Computed values

Q: What does r2SCAN+rVV10 give for Ca2BiFeS5 [Pnma]?
A: The largest site-resolved magnetic moment is 3.39 μ_B, the saturation magnetisation μ_0M_s is 0.00 T and the lowest energy among non-FM spin configurations, referenced to FM is -34 meV per magnetic atom.

Task: estimate the r2SCAN+U+rVV10 result for CuMg9O10 [C2/m].
Answer: largest site-resolved magnetic moment 0.72 μ_B, saturation magnetisation μ_0M_s 0.00 T and lowest energy among non-FM spin configurations, referenced to FM -1 meV per magnetic atom

Q: What does optB86b-vdW give for Mn$_{3}$N [P6$_{3}$22, no. 182]?
A: The largest site-resolved magnetic moment is 1.63 μ_B, the saturation magnetisation μ_0M_s is 0.00 T, the magnitude of the spin polarization at the Fermi level is 0.00 % and the lowest energy among non-FM spin configurations, referenced to FM is -65 meV per magnetic atom.

Task: estimate the DFT (r2SCAN) result for Sc$_{2}$Hf$_{3}$N$_{4}$ [P$\bar{3}$m1, no. 164].
Answer: largest site-resolved magnetic moment 0.12 μ_B, saturation magnetisation μ_0M_s 0.00 T, magnitude of the spin polarization at the Fermi level 0.00 % and lowest energy among non-FM spin configurations, referenced to FM -17 meV per magnetic atom

Task: estimate the r2SCAN+rVV10 result for GdMg2Ir [Cmcm] (remark: the magnetic order is undecided).
Answer: largest site-resolved magnetic moment 7.10 μ_B, saturation magnetisation μ_0M_s 0.00 T, magnitude of the spin polarization at the Fermi level 0.00 % and lowest energy among non-FM spin configurations, referenced to FM -1 meV per magnetic atom

Q: What does DFT (r2SCAN) give for RhNb$_{15}$N$_{16}$ [Fmm2, no. 42] (remark: the magnetic order is undecided)?
A: The largest site-resolved magnetic moment is 0.71 μ_B, the saturation magnetisation μ_0M_s is 0.04 T, the magnitude of the spin polarization at the Fermi level is 4 % and the lowest energy among non-FM spin configurations, referenced to FM is 0.0 meV per magnetic atom.

Task: estimate the DFT (r2SCAN) result for La$_{5}$Pd$_{2}$Sb [I4/mcm, no. 140] (remark: the magnetic order is undecided).
Answer: largest site-resolved magnetic moment 0.08 μ_B, saturation magnetisation μ_0M_s 0.04 T, magnitude of the spin polarization at the Fermi level 1 % and lowest energy among non-FM spin configurations, referenced to FM 4 meV per magnetic atom

Q: What does DFT (r2SCAN) give for Hf$_{2}$NbMn$_{3}$ [P6$_{3}$/mmc, no. 194]?
A: The largest site-resolved magnetic moment is 2.97 μ_B, the saturation magnetisation μ_0M_s is 0.00 T, the magnitude of the spin polarization at the Fermi level is 0.00 % and the lowest energy among non-FM spin configurations, referenced to FM is -29 meV per magnetic atom.